DFT results

Cd$_6$Te$_5$Se (I222, #23) by bond-order (force field) (remark: doubtful: it relaxed to a cell whose proportions differ from the given one's by over 8%) → shear modulus (Hill average) 17.17 GPa, Young's modulus (Hill average) 45.60 GPa, highest zone-centre vibration of the computed cell 253.1 cm⁻¹, energy of mixing from CdTe and CdSe in the P3121 structure -14.97 meV/atom, Poisson's ratio (Hill average) 0.328, longitudinal speed of sound in a polycrystal 3.155 km/s
FeRuCo$_4$Ga$_8$ (P4/mmm, #123) by PET-OMat-S (machine-learned potential) → shear modulus (Hill average) 71.22 GPa, Young's modulus (Hill average) 184.4 GPa, highest zone-centre vibration of the computed cell 297.4 cm⁻¹, energy of mixing from FeCo2Ga4 and RuCo2Ga4 in the I4/mmm structure -3.270 meV/atom, Poisson's ratio (Hill average) 0.295, longitudinal speed of sound in a polycrystal 5.460 km/s
Hf$_2$ZrPt$_2$Se$_{10}$ (Cm, #8) by PET-MAD-S 1.6+D3(BJ) (machine-learned potential) → shear modulus (Hill average) 16.10 GPa, Young's modulus (Hill average) 40.51 GPa, highest zone-centre vibration of the computed cell 244.7 cm⁻¹, energy of mixing from Hf3Pt2Se10 and Zr3Pt2Se10 in the C2/m structure -0.869 meV/atom, Poisson's ratio (Hill average) 0.258
TaNb$_2$Mo$_3$ (Amm2, #38) by PET-OMAD-S (machine-learned potential) → shear modulus (Hill average) 63.51 GPa, Young's modulus (Hill average) 172.8 GPa, Poisson's ratio (Hill average) 0.360, longitudinal speed of sound in a polycrystal 5.118 km/s, transverse speed of sound in a polycrystal 2.394 km/s, elastic Debye temperature 316.2 K
ZnLaSn (I4/mmm) by HSE06 hybrid DFT → shear modulus (Hill average) 35.16 GPa, Young's modulus (Hill average) 87.79 GPa, Poisson's ratio (Hill average) 0.248, longitudinal speed of sound in a polycrystal 3.948 km/s, transverse speed of sound in a polycrystal 2.284 km/s, elastic Debye temperature 253.1 K
Sr$_3$Zn$_6$Ga$_3$PbGe$_2$ (Fmm2, #42) by PET-OMAD-S (machine-learned potential) → shear modulus (Hill average) 30.51 GPa, Young's modulus (Hill average) 77.20 GPa, highest zone-centre vibration of the computed cell 222.6 cm⁻¹, energy of mixing from SrZn2GaGe and SrZn2GaPb in the I4mm structure 0.496 meV/atom, Poisson's ratio (Hill average) 0.265, longitudinal speed of sound in a polycrystal 3.816 km/s
IrRh2Zn (I4/mmm) by PET-OMAD-S (machine-learned potential) → shear modulus (Hill average) 133.5 GPa, Young's modulus (Hill average) 339.0 GPa, elastic constant C11 363.5 GPa, elastic constant C12 182.5 GPa, elastic constant C13 180.6 GPa, elastic constant C33 394.9 GPa
Rh$_3$NiGa$_2$ (P4/mmm, #123) by PET-OMat-S (machine-learned potential) → shear modulus (Hill average) 68.78 GPa, Young's modulus (Hill average) 184.1 GPa, elastic constant C11 243.6 GPa, elastic constant C12 163.2 GPa, elastic constant C13 159.4 GPa, elastic constant C33 260.6 GPa
SrCaO$_2$ (I4$_1$/amd, #141) by MACE-MPA-0 (machine-learned potential) → shear modulus (Hill average) 63.56 GPa, Young's modulus (Hill average) 155.2 GPa, elastic constant C11 173.3 GPa, elastic constant C12 48.11 GPa, elastic constant C13 50.97 GPa, elastic constant C33 186.8 GPa
In$_3$Ga$_5$Al$_2$As$_2$Sb$_8$ (Pm, #6) by PET-OMat-S+D3(BJ) (machine-learned potential) → shear modulus (Hill average) 24.23 GPa, Young's modulus (Hill average) 62.40 GPa, highest zone-centre vibration of the computed cell 353.4 cm⁻¹, energy of mixing from In4AlAsSb4 and Ga4AlAsSb4 in the R3m structure 19.19 meV/atom, Poisson's ratio (Hill average) 0.288, Vickers hardness (empirical estimate) 3.658 GPa
TiV$_3$Ru$_2$Si$_4$ (Amm2, #38) by PET-OMat-S (machine-learned potential) → shear modulus (Hill average) 102.2 GPa, Young's modulus (Hill average) 256.9 GPa, highest zone-centre vibration of the computed cell 467.4 cm⁻¹, Poisson's ratio (Hill average) 0.257, longitudinal speed of sound in a polycrystal 7.123 km/s, transverse speed of sound in a polycrystal 4.076 km/s
Nb$_2$RuAl$_3$ (P6$_3$/mmc, #194) by HSE06 hybrid DFT → shear modulus (Hill average) 98.31 GPa, Young's modulus (Hill average) 250.0 GPa, elastic constant C11 295.2 GPa, elastic constant C12 108.9 GPa, elastic constant C13 135.0 GPa, elastic constant C33 295.1 GPa